r2SCAN gives IrO₃Sr (space group Pnma, #62) an elastic shear modulus of 33 GPa and an elastic modulus of 87 GPa. r2SCAN gives Rh₃Se₈ (space group R3̄, #148) an elastic shear modulus of 54 GPa and an elastic modulus of 135 GPa. r2SCAN predicts that AlAuSi (space group F4̄3m, #216) has an elastic shear modulus of 22.5 GPa and an elastic modulus of 63.4 GPa. r2SCAN predicts that Br₄GeRb₂ (space group P2₁/m, #11) has an elastic shear modulus of 6 GPa and an elastic modulus of 14 GPa.